transition-state theory on r2SCAN+rVV10 (no better than guessing on published processes) gives the initial uptake of tricarbonyl(trimethylenemethane)ruthenium after the inhibitor benzenethiol (100 Pa; a layer with a one-molecule gap in each cell wherever it stays) on clean Ru(0001) surface versus an a-SiO2 surface with 4.1 OH groups per nm² (precursor at 10 Pa) (remark: this method missed its lab check on sticking probabilities; first steps on ideal surfaces, not a film's selectivity; one patch of a glass that a learned potential made; the limits are for a further step that takes 1 s or no time; the reference surface relaxed to a lower form; the slab has a lower form; this approach missed its lab check on selectivity; uptake on Ru(0001) may be too high) a lower bound on the orders of magnitude by which uptake is faster on Ru(0001) than on SiO2 at 250 °C of 7.3, a lower bound on the orders of magnitude by which uptake is faster on Ru(0001) than on SiO2 at 350 °C of 7.0, an upper bound on log10 of the uptake-rate ratio, Ru(0001) to SiO2, at 250 °C of 8.8 and an upper bound on log10 of the uptake-rate ratio, Ru(0001) to SiO2, at 350 °C of 10.3.